DFT results

DFT-PBEsol gives a film, in (10-10) orientation, of Al5GaN6 (t_film ≈ 9 Å, surface ∥ parent {11-20}_hex) an electron affinity χ of 3.07 eV. DFT-PBEsol gives YCu (space group Pm-3m) an electronic density of states near the Fermi level (within about 0.4 eV) of 0.699 states/eV per atom. WC predicts that a substitutional nitrogen impurity at the oxygen site in 2H-AgGaO2 (25% N substitution) has a calculated highest occupied to lowest unoccupied eigenvalue gap of 0.000 eV. LAK gives a neutral Al vacancy in LaAlO3 (space group I4/mcm) (40-atom cell) a M_tot per cell of 3 μB and a highest spin magnetic moment among all atomic sites of 0.231 μB.